First-principles data

| Compound | Space group | Method | ρ(300 K) [μΩ-cm] |
|---|---|---|---|
| Ti7C | P3m1 | PBEsol | 73.0 |
| YPt3H | P63/mmc | r2SCAN | 22.9 |
| InTiS2 | R-3m | r2SCAN | 58.0 |
| CoIrB2 | P-6m2 | PBEsol | 8.8 |
| NaLi2S | P-3m1 | PBEsol | 39.0 |
| BaPdGa3 | Cmcm | r2SCAN | 28.1 |
| Ti3ZnB4 | Pmmm | PBEsol | 16.4 |
| SrPtN | P42/mmc | r2SCAN | 4.9 |